formula	system	method	atoms-in-molecules (AIM) charge on Sr [e]	m_Hirshfeld(Sr) [μB]	M_tot [μB]	r_min(Sr–S) [angstrom]
single Sr atom on freestanding GaS monolayer with one S vacancy in the top S layer	where it lands from below	r²SCAN+rVV10	1.57	0.00	0.0	2.75